Calculated properties

amorphous Ga-Zn oxide (Ga:Zn = 1:1), Zn atom (with a share of the trapped electrons; neighbours O at 1.99, 2.02 and 2.02 Å; nearest metal Ga at 2.62 Å; 1.97 Å from the defect) at an O vacancy with one H 2.2 Å away (charge -1; as H on metal; the missing O was bonded to 1 Ga and 3 Zn; the metals nearest to the vacant site are Ga at 1.5 Å, Zn at 1.7 Å, Zn at 1.8 Å, Zn at 2.0 Å and Ga at 3.3 Å)
functional: r²SCAN
remark: not checked against measurements; a learned potential made the glass; metals trap two of the electrons; without the cell's charged background, about 0.2 eV higher per unit of positive charge; with the core hole its sign may differ
initial-state Zn 1s binding-energy shift (relative to its element's mean in the defect-free film): 0.98 eV
initial-state Zn 1s binding-energy shift (relative to the same atom without the defect): 0.60 eV

amorphous In-Zn mixed oxide with a molar In-to-Zn ratio of 1:2, Zn atom (bonded to 4 O; 3.38 Å from the defect) at interstitial H (charge -1; as a hydroxyl; nearest metals Zn at 2.3 Å, Zn at 2.5 Å, In at 2.6 Å, In at 2.6 Å and In at 2.8 Å)
functional: r²SCAN
remark: not checked against measurements; a learned potential made the glass; it may ionize in a larger cell; metals trap two of the electrons, and in HSE06 such forms are almost never as stable as charge +1; includes a lasting rearrangement of the glass; without the cell's charged background, about 0.2 eV higher per unit of positive charge; with the core hole its sign may differ
initial-state Zn 1s binding-energy shift (relative to its element's mean in the defect-free film): 0.15 eV
initial-state Zn 1s binding-energy shift (relative to the same atom without the defect): 0.12 eV

amorphous In-Ga-Zn-O (In:Ga:Zn = 2:1:2), Zn atom (neighbours O at 2.03, 2.06, 2.19 and 2.50 Å; H at 1.57 Å; nearest metal Zn at 2.72 Å; 1.57 Å from the defect) at interstitial H (charge -1; as H on metal; nearest metals Zn at 1.6 Å, Ga at 2.9 Å, In at 3.0 Å, Zn at 3.0 Å and In at 3.5 Å)
functional: r²SCAN
remark: not checked against measurements; a learned potential made the glass; usually not the lowest form at this charge; without the cell's charged background, about 0.2 eV higher per unit of positive charge; with the core hole its sign may differ
initial-state Zn 1s binding-energy shift (relative to its element's mean in the defect-free film): 0.51 eV
initial-state Zn 1s binding-energy shift (relative to the same atom without the defect): -0.01 eV

amorphous In-Ga-Zn oxide (In:Ga:Zn = 1:2:1), Zn atom (neighbours O at 1.97, 1.97, 2.03 and 2.07 Å; nearest metal Ga at 2.78 Å; 2.9 Å from the defect) at interstitial H (charge +1; as a hydroxyl; nearest metals Ga at 2.5 Å, Ga at 2.5 Å, Zn at 2.9 Å, In at 3.0 Å and In at 3.9 Å)
functional: r²SCAN
remark: not checked against measurements; a learned potential made the glass; without the cell's charged background, about 0.2 eV higher per unit of positive charge; with the core hole its sign may differ
initial-state Zn 1s binding-energy shift (relative to its element's mean in the defect-free film): 0.54 eV
initial-state Zn 1s binding-energy shift (relative to the same atom without the defect): 0.45 eV

amorphous In-Ga-Zn oxide (In:Ga:Zn = 2:3:1), Zn atom (neighbours O at 1.91, 1.97, 2.01 and 2.05 Å; nearest metal Ga at 2.85 Å; 1.71 Å from the defect) at an O vacancy (charge +2; the missing O was bonded to 1 In, 1 Ga and 1 Zn; nearest metals Zn at 1.7 Å, Ga at 1.9 Å, In at 2.3 Å, Ga at 3.5 Å and Ga at 3.8 Å)
functional: r²SCAN
remark: not checked against measurements; a learned potential made the glass; without the cell's charged background, about 0.2 eV higher per unit of positive charge; with the core hole its sign may differ
initial-state Zn 1s binding-energy shift (relative to its element's mean in the defect-free film): 0.65 eV
initial-state Zn 1s binding-energy shift (relative to the same atom without the defect): 0.92 eV

amorphous Ga-Zn mixed oxide with a molar Ga-to-Zn ratio of 1:5, Zn atom (bonded to 3 O; to 4 O without the defect; 2.29 Å from the defect) at an O vacancy (charge +2; the missing O was bonded to 1 Ga and 2 Zn; nearest metals Zn at 2.2 Å, Zn at 2.3 Å, Ga at 2.7 Å, Ga at 3.1 Å and Zn at 3.3 Å)
functional: r²SCAN
remark: not checked against measurements; a learned potential made the glass; includes a lasting rearrangement of the glass; without the cell's charged background, about 0.2 eV higher per unit of positive charge; with the core hole its sign may differ
initial-state Zn 1s binding-energy shift (relative to its element's mean in the defect-free film): 0.80 eV
initial-state Zn 1s binding-energy shift (relative to the same atom without the defect): 1.12 eV

amorphous In-Ga-Zn-O (In:Ga:Zn = 1:4:1), Zn atom (bonded to 4 O; 3.80 Å from the defect) at interstitial H (charge +1; as a hydroxyl; nearest metals Ga at 2.4 Å, Ga at 2.6 Å, In at 2.6 Å, Zn at 2.8 Å and In at 3.3 Å)
functional: r²SCAN
remark: not checked against measurements; a learned potential made the glass; includes a lasting rearrangement of the glass; without the cell's charged background, about 0.2 eV higher per unit of positive charge; with the core hole its sign may differ
initial-state Zn 1s binding-energy shift (relative to its element's mean in the defect-free film): 0.05 eV
initial-state Zn 1s binding-energy shift (relative to the same atom without the defect): -0.08 eV

amorphous In-Ga-Zn-O (In:Ga:Zn = 1:3:6), Zn atom (neighbours O at 1.86, 1.92, 1.98 and 1.99 Å; nearest metal Zn at 2.98 Å; 2.44 Å from the defect) at interstitial H (charge +1; as a hydroxyl; nearest metals Zn at 2.4 Å, Zn at 2.4 Å, Zn at 2.5 Å, Ga at 2.6 Å and Zn at 2.6 Å)
functional: r²SCAN
remark: not checked against measurements; a learned potential made the glass; without the cell's charged background, about 0.2 eV higher per unit of positive charge; with the core hole its sign may differ
initial-state Zn 1s binding-energy shift (relative to its element's mean in the defect-free film): -0.22 eV
initial-state Zn 1s binding-energy shift (relative to the same atom without the defect): -0.46 eV

amorphous In-Ga-Zn-O (In:Ga:Zn = 1:1:4), Zn atom (bonded to 4 O; 3.92 Å from the defect) at an O vacancy (charge +2; the missing O was bonded to 1 Ga and 3 Zn; nearest metals Ga at 1.8 Å, Zn at 2.0 Å, Zn at 2.3 Å, Zn at 2.5 Å and Ga at 2.9 Å)
functional: r²SCAN
remark: not checked against measurements; a learned potential made the glass; without the cell's charged background, about 0.2 eV higher per unit of positive charge; with the core hole its sign may differ
initial-state Zn 1s binding-energy shift (relative to its element's mean in the defect-free film): 0.49 eV
initial-state Zn 1s binding-energy shift (relative to the same atom without the defect): 0.58 eV

amorphous In-Zn mixed oxide with a molar In-to-Zn ratio of 5:1, Zn atom (bonded to 5 O; 3.77 Å from the defect) at an O vacancy (charge 0; the missing O was bonded to 3 In; nearest metals In at 1.8 Å, In at 1.9 Å, In at 2.2 Å, Zn at 3.4 Å and Zn at 3.5 Å)
functional: r²SCAN
remark: not checked against measurements; a learned potential made the glass; it may ionize in a larger cell; includes a lasting rearrangement of the glass; with the core hole its sign may differ
initial-state Zn 1s binding-energy shift (relative to its element's mean in the defect-free film): -0.17 eV
initial-state Zn 1s binding-energy shift (relative to the same atom without the defect): 0.02 eV

amorphous Ga-Zn mixed oxide with a molar Ga-to-Zn ratio of 1:2, Zn atom (bonded to 4 O; 2.83 Å from the defect) at interstitial H (charge -1; as H on metal; nearest metals Ga at 1.6 Å, Zn at 1.7 Å, Zn at 2.8 Å, Ga at 3.1 Å and Zn at 3.4 Å)
functional: r²SCAN
remark: not checked against measurements; a learned potential made the glass; usually not the lowest form at this charge; includes a lasting rearrangement of the glass; without the cell's charged background, about 0.2 eV higher per unit of positive charge; with the core hole its sign may differ
initial-state Zn 1s binding-energy shift (relative to its element's mean in the defect-free film): 0.09 eV
initial-state Zn 1s binding-energy shift (relative to the same atom without the defect): 0.11 eV

amorphous In-Zn mixed oxide with a molar In-to-Zn ratio of 1:3, Zn atom (bonded to 4 O; 2.87 Å from the defect) at two interstitial H from a split H2 (charge 0; as one H on metal and a hydroxyl; the metals nearest to either H are Zn at 1.6 Å, Zn at 1.7 Å, Zn at 2.5 Å, Zn at 2.5 Å and In at 2.7 Å)
functional: r²SCAN
remark: not checked against measurements; a learned potential made the glass; includes a lasting rearrangement of the glass; with the core hole its sign may differ
initial-state Zn 1s binding-energy shift (relative to its element's mean in the defect-free film): 0.21 eV
initial-state Zn 1s binding-energy shift (relative to the same atom without the defect): -0.08 eV

amorphous In-Zn mixed oxide with a molar In-to-Zn ratio of 1:5, Zn atom (bonded to 5 O; 3.94 Å from the defect) at an O vacancy holding two H (charge +2; as one H on metal and a hydroxyl; the missing O was bonded to 4 Zn; nearest metals Zn at 1.9 Å, Zn at 2.0 Å, Zn at 2.2 Å, Zn at 2.4 Å and Zn at 2.7 Å)
functional: r²SCAN
remark: not checked against measurements; a learned potential made the glass; without the cell's charged background, about 0.2 eV higher per unit of positive charge; with the core hole its sign may differ
initial-state Zn 1s binding-energy shift (relative to its element's mean in the defect-free film): -0.55 eV
initial-state Zn 1s binding-energy shift (relative to the same atom without the defect): 0.03 eV

amorphous In-Zn mixed oxide with a molar In-to-Zn ratio of 1:1, Zn atom (bonded to 4 O; 3.65 Å from the defect) at an O vacancy holding one H (charge -1; as H on metal; the missing O was bonded to 1 In and 2 Zn; nearest metals Zn at 1.7 Å, Zn at 1.9 Å, In at 2.1 Å, Zn at 3.3 Å and Zn at 3.5 Å)
functional: r²SCAN
remark: not checked against measurements; a learned potential made the glass; it may ionize in a larger cell; metals trap two of the electrons, and in HSE06 such forms are almost never as stable as charge +1; without the cell's charged background, about 0.2 eV higher per unit of positive charge; with the core hole its sign may differ
initial-state Zn 1s binding-energy shift (relative to its element's mean in the defect-free film): 0.08 eV
initial-state Zn 1s binding-energy shift (relative to the same atom without the defect): 0.32 eV

amorphous In-Ga-Zn-O (In:Ga:Zn = 2:1:1), Zn atom (bonded to 4 O; to 5 O without the defect; 3.05 Å from the defect) at an O vacancy (charge +2; the missing O was bonded to 1 In, 2 Ga and 1 Zn; nearest metals Ga at 2.1 Å, Ga at 2.3 Å, In at 2.7 Å, Ga at 3.0 Å and Zn at 3.0 Å)
functional: r²SCAN
remark: not checked against measurements; a learned potential made the glass; includes a lasting rearrangement of the glass; without the cell's charged background, about 0.2 eV higher per unit of positive charge; with the core hole its sign may differ
initial-state Zn 1s binding-energy shift (relative to its element's mean in the defect-free film): -0.07 eV
initial-state Zn 1s binding-energy shift (relative to the same atom without the defect): -0.09 eV

amorphous In-Ga-Zn-O (In:Ga:Zn = 3:2:1), Zn atom (neighbours O at 1.92, 1.92, 2.03 and 2.23 Å; nearest metal In at 3.08 Å; 2.61 Å from the defect) at an O vacancy (charge +2; the missing O was bonded to 1 In, 1 Ga and 2 Zn; nearest metals In at 2.2 Å, Zn at 2.3 Å, Ga at 2.5 Å, Zn at 2.6 Å and In at 3.6 Å)
functional: r²SCAN
remark: not checked against measurements; a learned potential made the glass; includes a lasting rearrangement of the glass; without the cell's charged background, about 0.2 eV higher per unit of positive charge; with the core hole its sign may differ
initial-state Zn 1s binding-energy shift (relative to its element's mean in the defect-free film): 0.74 eV
initial-state Zn 1s binding-energy shift (relative to the same atom without the defect): 0.61 eV

amorphous In-Ga-Zn oxide (In:Ga:Zn = 2:1:3), Zn atom (bonded to 3 O; to 4 O without the defect; 1.67 Å from the defect) at an O vacancy holding one H (charge -1; as H on metal; the missing O was bonded to 2 In and 2 Zn; nearest metals Zn at 1.7 Å, In at 1.8 Å, Zn at 2.0 Å, In at 2.4 Å and In at 3.5 Å)
functional: r²SCAN
remark: not checked against measurements; a learned potential made the glass; it may ionize in a larger cell; metals trap two of the electrons, and in HSE06 such forms are almost never as stable as charge +1; without the cell's charged background, about 0.2 eV higher per unit of positive charge; with the core hole its sign may differ
initial-state Zn 1s binding-energy shift (relative to its element's mean in the defect-free film): 0.65 eV
initial-state Zn 1s binding-energy shift (relative to the same atom without the defect): 0.52 eV

amorphous InGaZnO4 (cooled at 3 K/ps), Zn atom (neighbours O at 1.94, 1.99, 2.00 and 2.02 Å; nearest metal Zn at 3.04 Å; 2.17 Å from the defect) at an O vacancy (charge +2; the missing O was bonded to 2 Ga and 2 Zn; nearest metals Ga at 2.1 Å, Zn at 2.2 Å, Zn at 2.3 Å, Ga at 2.4 Å and In at 3.4 Å)
functional: r²SCAN
remark: not checked against measurements; a learned potential made the glass; without the cell's charged background, about 0.2 eV higher per unit of positive charge; with the core hole its sign may differ
initial-state Zn 1s binding-energy shift (relative to its element's mean in the defect-free film): 0.29 eV
initial-state Zn 1s binding-energy shift (relative to the same atom without the defect): 0.70 eV

amorphous In-Ga-Zn-O (In:Ga:Zn = 1:3:2), Zn atom (bonded to 5 O; 3.53 Å from the defect) at an O vacancy (charge 0; the missing O was bonded to 2 Ga and 1 Zn; nearest metals Ga at 1.5 Å, Ga at 1.6 Å, Zn at 1.9 Å, Ga at 3.5 Å and Zn at 3.5 Å)
functional: r²SCAN
remark: not checked against measurements; a learned potential made the glass; with the core hole its sign may differ
initial-state Zn 1s binding-energy shift (relative to its element's mean in the defect-free film): -0.04 eV
initial-state Zn 1s binding-energy shift (relative to the same atom without the defect): -0.11 eV

amorphous In-Zn mixed oxide with a molar In-to-Zn ratio of 2:1, Zn atom (bonded to 3 O; to 4 O without the defect; 2.14 Å from the defect) at an O vacancy (charge +2; the missing O was bonded to 3 In and 1 Zn; nearest metals Zn at 2.1 Å, In at 2.4 Å, In at 2.5 Å, In at 3.0 Å and Zn at 3.7 Å)
functional: r²SCAN
remark: not checked against measurements; a learned potential made the glass; includes a lasting rearrangement of the glass; without the cell's charged background, about 0.2 eV higher per unit of positive charge; with the core hole its sign may differ
initial-state Zn 1s binding-energy shift (relative to its element's mean in the defect-free film): 0.96 eV
initial-state Zn 1s binding-energy shift (relative to the same atom without the defect): 0.43 eV

amorphous Ga-Zn mixed oxide with a molar Ga-to-Zn ratio of 2:1, Zn atom (bonded to 5 O; to 6 O without the defect; 3.86 Å from the defect) at an O vacancy (charge +2; the missing O was bonded to 2 Ga and 2 Zn; nearest metals Ga at 2.1 Å, Ga at 2.3 Å, Zn at 2.4 Å, Zn at 2.7 Å and Ga at 3.6 Å)
functional: r²SCAN
remark: not checked against measurements; a learned potential made the glass; without the cell's charged background, about 0.2 eV higher per unit of positive charge; with the core hole its sign may differ
initial-state Zn 1s binding-energy shift (relative to its element's mean in the defect-free film): 0.18 eV
initial-state Zn 1s binding-energy shift (relative to the same atom without the defect): 0.15 eV